Computed values

Q: What does r²SCAN+rVV10 give for a bilayer of α-In2Se3 (fourfold side down) on α-In2Se3 (fourfold side up) with its upper layer shifted 5/12 of the cell's long diagonal from AcBbA AbBcA stacking (at -2% biaxial strain, sites lettered from the bottom, anions in capitals, AcBbA BcCaB is at 1/3) (remark: not checked against measurements; a layer's own planes slip at some shifts, so it may keep its form only by symmetry)?
A: The stacking energy relative to AcBbA BcCaB is 8.54 meV per unit cell, the interlayer separation measured between the facing planes of atoms is 3.216 Å and the electrostatic potential of the top vacuum region relative to the bottom one is -4.0 mV.